Simulation summary

PBE run on CdFe2O4 (space group I41/amd), +2% biaxial strain in the (001) plane, other dimensions held finished: magnetic moment per atom = 0.00 μB/atom
WC run on corundum-type V2O3 (space group R-3c), spins ferromagnetic finished: magnetic moment per atom = 0.45 μB/atom
PBEsol run on rhombohedral Fe-Co-Pd compound Fe₂CoPd (space group R3̄m), same cell size and shape as Fe₂CoNi (remark: doubtful) finished: magnetic moment per atom = 1.45 μB/atom
r2SCAN run on triclinic Mn₄TiVO₈ (manganese titanium vanadium oxide) (space group P1) finished: magnetic moment per atom = 0.07 μB/atom
revTPSS run on cubic MgBNi₃ (space group Pm3̄m), same cell size and shape as MgCNi₃ finished: magnetic moment per atom = 0.00 μB/atom
PBE run on tetragonal Ba-Ca-Mn-Bi compound BaCaMn₂Bi₄ (space group P4mm), (100) biaxial strain, ε = +2% (remark: not the ground state) finished: magnetic moment per atom = 1.00 μB/atom
PBE run on tetragonal Pb₂BiVO₆ (lead bismuth vanadium oxide) (space group P4/mmm) (remark: not the ground state) finished: magnetic moment per atom = 0.10 μB/atom
PBE run on trigonal VW₂MoSe₈ (vanadium tungsten molybdenum selenide) (space group P3m1) finished: magnetic moment per atom = 0.07 μB/atom
rev-vdW-DF2 run on hexagonal MnVN₂Br₂ (space group P6̄m2) finished: magnetic moment per atom = 0.89 μB/atom
LDA+U run on CrAsS₄, 2D sheet, in-plane εxx = εyy = +2.25% (remark: not the ground state) finished: magnetic moment per atom = 0.50 μB/atom
PBE+U run on orthorhombic Sr₂TaVO₇ (strontium tantalum vanadium oxide) (space group Cmcm) finished: magnetic moment per atom = 0.00 μB/atom
vdW-DF-cx run on HfZrCo6B (space group P4mm) finished: magnetic moment per atom = 0.29 μB/atom
r2SCAN run on tetragonal Mn-Co-Pd compound Mn₂CoPd (space group P4/mmm) finished: magnetic moment per atom = 2.37 μB/atom
PBE run on LiMnAsO4 (space group Pnma) (remark: not the ground state) finished: magnetic moment per atom = 0.71 μB/atom
PBE+U run on orthorhombic CoPbGe₂O₇ (space group Cmcm) finished: magnetic moment per atom = 0.00 μB/atom
r2SCAN+rVV10 run on orthorhombic Mn-Fe-Co-Ni compound MnFeCoNi (space group Pmm2), ε_biax = +1.6% in the (001) plane, all other strains zero finished: magnetic moment per atom = 2.10 μB/atom; vs measured: unstrained MnFeCoNi (fcc, Fm-3m): saturation moment per atom = 0.19 μB (as-cast, not at 0 K)